Computed values

Task: estimate the r²SCAN+rVV10 result for the ligand transfer F* + In(CH3)3 → CH3* + InF(CH3)2, which hands CH3 to a top Si atom (originally bonded to 3 N and 1 F) on β-Si3N4(0001) with 6.0 F and 6.0 NH per nm² (1.50 nm² cell).
Answer: Bader charge of the reacting Si atom at the transition state 3.18 e, Bader charge of the reacting F atom at the transition state -0.89 e, Bader charge of the reacting In atom at the transition state 1.38 e and Bader charge of the reacting C atom at the transition state -0.61 e

Q: What does r²SCAN+rVV10 give for the reaction O-SiMe3* + Ti(OiPr)4 → O-Ti(OiPr)3* + SiMe3(OiPr) (inhibitor's displacement; following O-H* + SiMe3(NMe2) → O-SiMe3* + HNMe2; the grafted Si is bonded to one O of the surface) on low-cristobalite SiO₂(101) with 4.9 single silanol groups per square nanometre (lateral cell area of 1.63 nm²)?
A: The Bader charge of the reacting Si atom at the transition state is 3.01 e and the Bader charge of the reacting Ti atom at the transition state is 2.25 e.